At the DFT-r2SCAN level, an As-on-Si substitution (AsSi) in hR3-CaSi2 (sublattice concentration 1/32) shows a unit-cell parameter a of 3.834 angstrom, a cell length c of 15.85 angstrom, a ⟨d⟩ from the doped site to its 3 NNs of 2.477 angstrom and a per-atom volume change ΔV/V0 of -0.045 %.
At the PBE+U level, Ge substituting for Al in Bi2FeAlO6 in R3 (1 in 4) shows a total spin magnetic moment of the cell of 19 Bohr magnetons and a maximum local spin moment of 4.122 Bohr magnetons.
According to MACE-MPA-0+D3(BJ) (machine-learned potential), the (010) facet of TiSiO4 in Cmmm (9.4 Å thin film) has a surface energy σ of 1.4 J/m².
At the DFT-PBE level, TiO2(B) shows a shortest interatomic distance d_min of 1.774 angstrom.
At the PBE+D3(BJ) level, a nanosheet of alpha-MgCl2 (2L) shows an energy of cleavage of 0.2 J/m².
According to DFT-PBE, the (001) facet of MnP-type CrP (5.9 Å thin film) (remark: doubtful) has a surface energy σ of 2.3 J/m².
According to DFT-PBE, scandium indium aluminum nitride (ScInAl4N6) in Cm has a bulk elastic modulus of 171 GPa.
According to DFT-PBEsol, Sc4InN5 in I4/mmm has a shear modulus (VRH average) of 143.6 GPa, a Young's modulus (Voigt–Reuss–Hill average) of 349.3 GPa, an elastic constant C11 of 416.0 GPa, an elastic constant C12 of 89.68 GPa, an elastic constant C13 of 116.5 GPa and an elastic constant C33 of 366.8 GPa.
According to PBE+D3(BJ), a sheet of TaNbS4 in P2/m (1 layer) has a formation energy per atom of -1.1 eV atom⁻¹.
At the DFT-PBEsol level, a neutral Al vacancy (VAl) in AlBN2 in P-4m2 (supercell size: 64 atoms, reference: pure elements) shows a defect formation energy of 7.0 eV.
At the HSEsol level, the (110) facet of B2 KI (12.3 Å thin film) shows an electron affinity of 1.8 eV. When KI (Fm-3m) is measured, the electron affinity is 1.1 eV.
According to DFT-r2SCAN, a Cu-on-Zn substitution (CuZn) (site 2 of 5) in MgZn5S3Te3 in Pm (sublattice concentration 1/10) (remark: doubtful: the moment doesn't fit the electron count, so bands are partly filled on this k-mesh) has a total spin magnetic moment of the cell of 0.556 Bohr magnetons and a maximum local spin moment of 0.121 Bohr magnetons.
According to PBE+D4, an In-on-Au substitution (InAu) in FeSi-type AuBe (sublattice concentration 1/16) (remark: doubtful: it includes the strain energy of another functional's geometry) has a substitution energy of 0.7 eV.
According to r²SCANh, a Fe-on-Hf substitution (FeHf) in barium strontium hafnium oxide (BaSrHf2O6) in Cmmm (25% Fe doping) has a computed energy separation between the highest filled and lowest empty states of 0.000 eV, a total spin magnetic moment of the cell of 4 Bohr magnetons and a maximum local spin moment of 3.732 Bohr magnetons.
At the PET-MAD-S 1.6+D3(BJ) (machine-learned potential) level, Al5P2As3 in I-4m2 shows a lowest q = 0 optical phonon frequency ν_opt (minus sign if imaginary) of 79.15 cm^-1.
According to DFT (LDA), neutral H at an interstitial site (H(i)) in graphite (C) in P63/mmc (supercell size: 36 atoms, reference: pure elements) (remark: doubtful: it includes the strain energy of another functional's geometry) has a defect formation energy of 1.1 eV.
According to DFT-PBEsol, the (100) surface of ScCo2Si2 in I4/mmm (5.6 Å film) has an electron work function of 4.5 eV.
At the SevenNet-0 (machine-learned potential) level, the (110) facet of In2TeSe in P4/mmm (6.1 Å thin film) shows a surface energy σ of 0.1 J/m².
At the DFT-PBEsol level, the (100) facet of theta-Al2O3 (5.7 Å thin film) shows a surface energy σ of 0.7 J/m². Experimentally, Al2O3 (phase not stated) has a mean surface energy of 0.905 J/m² (polycrystal).
At the HSE06+D3(BJ) level, a film, in (11-20) orientation, of Ge3C (~7 Å thick, outermost Ge replaced by Sn) (remark: doubtful: the step to a band edge, which was taken from another method's bands, may not hold here) shows a computed min. direct gap of 0.555 eV.
According to WC, an Al-on-Sn substitution (AlSn) (site 2 of 2) in lead tin carbide (PbSn2C3) in P3m1 (sublattice concentration 1/8) (remark: doubtful: it includes the strain energy of another functional's geometry) has a substitution energy of -0.7 eV.
According to MACE-MPA-0 (machine-learned potential), cadmium manganese telluride (CdMnTe2) in P-3m1 has a volume per atom of 27 Å3/atom.
According to DFT (LDA), the (11-20) facet of magnesium zinc selenide (MgZnSe2) in P3m1 (4.1 Å thin film) has an electron affinity of 3.6 eV.
According to DFT-PBEsol, Fe2Co3Ga intermetallic in P4/mmm has a total magnetic moment per atom of 1.6 μB per atom.